Co₂PtPd (Pmmm); EAM (force field) (remark: without LO-TO splitting); highest phonon wavenumber at q = 0 (without LO–TO splitting) 256 cm^-1
CaCu2Si2 (I4/mmm), at 16 GPa; v2-sregTM; density of electronic states g(E) within roughly 0.2 eV on either side of the Fermi level 0.283 states/eV per atom
C₂H₈FN₄O₄P (Cc), uniaxial [001] strain of -1.6%; r²SCAN+D3(BJ); theoretical E_g 5.57 eV
ScHOSe (Cmc2₁); AK13 (remark: doubtful); directional harmonic mean hole mass ⟨1/m_h*⟩⁻¹ 0.952 m_0